Simulation summary

The band of the wag of SiH2 bonded to Cl and O (one mode per cell) at the reacting site after the step O-SiMe3* + SiH2Cl2 → O-SiH2Cl* + SiMe3Cl (earlier: SiMe3(NMe2) binds at O-H and loses NMe2 as HNMe2) on α-cristobalite SiO2(101) surface with 4.9 single silanol groups per nm² (supercell cross-section 1.6 nm²) was studied in rev-vdW-DF2 (remark: not checked against measurements; the product may have lower forms), where its infrared intensity per cell for polarization perpendicular to the surface equals 26 km/mol.